Calculated properties

## freestanding Hf0.5Zr0.5O2 membrane with (-111) faces and 3 cation layers, derived from the monoclinic P21/c polymorph, Hf and Zr ordered on alternate planes, bare slab with its in-plane cell relaxed, areas taken before relaxation
HSE06 on r2SCAN+rVV10 geometries results
remark: not checked against measurements
surface energy σ (mean of both faces): 1.0 J m-2
excess energy over the monoclinic bulk crystal (space group P21/c): 471.9 meV per cation
magnitude of the vacuum-level offset between the two faces: 0.00 eV